DFT results

Formula	Space group	System	Method	Remark	Result
alpha-Al2O3	R-3c	Si on Al's site, in the growth that favours it most	r²SCAN with HSE06 band edges	-	E$_{form}$ at the VBM (q = +1) -3.33 eV; E$_{form}$ at the VBM (q = -1) 11.39 eV
Cu$_3$Ni	Pm-3m	dilute Pd dopant	DFT (r2SCAN)	it replaces Ni	solution energy E$_{sol}$ at solute saturation 0.03 eV; solute relaxation volume 5.3 Å³ per solute atom
Y$_4$Si$_2$O$_7$S$_3$	I4$_1$/amd	F-for-S substitution, site 4a at 0 0.75 0.12	hybrid DFT (HSE06)	-	(+1/0) donor level above the valence band 3.47 eV; (+1/0) donor level below the conduction band 0.06 eV
Ca$_4$Te$_3$	R-3m	-	r²SCAN+rVV10	-	D(E$_F$) with spin-orbit interaction 0.14 per eV per atom
Ti3W	Fm-3m	dilute P solute	DFT (r2SCAN)	it replaces W	solution energy E$_{sol}$ at solute saturation 1.10 eV; solute relaxation volume -1.8 Å³ per solute atom
Zr$_3$AsN	Cmcm	(100) face, top layer Zr$_3$AsN, then Zr$_3$AsN	DFT (r2SCAN)	-	out-of-plane displacement of outer nitrogen atoms (positive away from the slab centre) -0.32 Å; out-of-plane displacement of outer zirconium atoms (positive away from the slab centre) -0.11 Å; out-of-plane displacement of outer arsenic atoms (positive away from the slab centre) 0.17 Å
silicon monotelluride	R-3m	-	r²SCAN+rVV10	-	ΔH$_f$ 0.05 eV/atom
Ca$_5$Si$_2$O$_{11}$C	P2$_1$/c	La-for-Ca substitution, site 4e at 0.04 0.06 0.26, in the growth that favours it most	r²SCAN with HSE06 band edges	-	formation energy for E$_F$ in the middle of the band gap 0.34 eV
rubidium hexachlorostannate	Fm-3m	(331) face, top layer 2 Cl (out of RbCl$_3$), then RbCl (out of RbCl$_3$) and Sn, from the bulk band edges	hybrid DFT (HSE06)	-	electron affinity (EA) 4.39 eV
Cu$_3$La$_3$Sb$_4$	I-43d	Te-for-Sb substitution	hybrid DFT (HSE06)	-	(+1/0) donor level above the valence band 0.54 eV; (+1/0) donor level below the conduction band 0.00 eV
monoclinic zirconium dioxide	-	complex of a Cl-for-O substitution and a Ga-for-Zr substitution	DFT (r2SCAN)	the host may rearrange around Cl_O–Ga_Zr(+4)	(+4/0) transition level above the valence band -0.01 eV
La2Pd2In	P4/mbm	(110) surface, ending in half a plane of Pd over La and, on the other side, ending in half a plane of Pd over La2Pd2	DFT (r2SCAN)	-	average surface formation energy 1.09 J/m2; mean tensile surface stress averaged over in-plane directions 0.8 N/m
ZnSeO3	Pnma	Pm on Zn's site	r²SCAN with HSE06 band edges	4f levels left out	(+1/-1) transition level above the valence band 3.21 eV; (+1/-1) transition level below the conduction band 1.97 eV
SnCa$_2$Se$_3$	Immm	(103) face, top layer SnCa2Se3, then SnCa2Se3, from the bulk band edges	r²SCAN+rVV10	-	electron affinity (EA) 2.53 eV
Pd$_2$Zr$_4$O	Fd-3m	(110) face, top layer Zr$_2$Pd, then ZrO and, on the other side, top layer Zr$_3$Pd$_2$O, then Zr$_2$Pd	DFT (r2SCAN)	-	average surface formation energy 1.85 J/m2; mean tensile surface stress averaged over in-plane directions 2.2 N/m
ZrCu$_2$Te$_3$	C2/m	F-for-Te substitution, site 4i at 0.42 0 0.64	r²SCAN+rVV10 with HSE06 band edges	-	(+1/0) donor level above the valence band 0.24 eV; (+1/0) donor level below the conduction band 0.06 eV
GaCuSeS	I2$_1$2$_1$2$_1$	N-for-Se substitution	r²SCAN with HSE06 band edges	-	(0/-1) acceptor level above the valence band 0.06 eV; (0/-1) acceptor level below the conduction band 1.68 eV
CoNiSi	Pnma	(013) surface, ending in CoNiSi over CoNiSi	DFT (r2SCAN)	-	out-of-plane displacement of outer nickel atoms (positive away from the slab centre) -0.02 Å; out-of-plane displacement of outer silicon atoms (positive away from the slab centre) 0.00 Å; out-of-plane displacement of outer cobalt atoms (positive away from the slab centre) -0.15 Å
MgO	Fm-3m	Ga on Mg's site next to a vacancy of O	hybrid DFT (HSE06)	-	(0/-1) acceptor level above the valence band 5.86 eV; (0/-1) acceptor level below the conduction band 0.68 eV
chromium metal	Im-3m	dilute Rh dopant	DFT (r2SCAN)	it replaces Cr	solution energy referenced to the solute's elemental chemical potential 0.19 eV; solution energy E$_{sol}$ at solute saturation 0.49 eV; solute relaxation volume 3.7 Å³ per solute atom; μ$_{solute}$ 0.3 Bohr magnetons
Ti$_2$O$_9$P$_2$	P-1	(010) face, top layer half a plane of O, then P, from the bulk band edges	DFT (r2SCAN)	-	electron affinity (EA) 6.24 eV
AuAgBr$_2$Cl$_2$	C2/c	-	r²SCAN+rVV10	-	ΔH$_f$ -0.43 eV/atom
Be$_{12}$Au	I4/mmm	(110) face, top layer 2 Be, then 2 Be and 2 Be	DFT (r2SCAN)	-	work function 4.32 eV
lithium orthoantimonate	P2/c	Ni-for-Li substitution, site 2e at 0 0.65 0.25	r²SCAN with HSE06 band edges	further charges may be stable	spectral width of the emission at T = 300 K (e⁻ capture, initial q = +2) 0.76 eV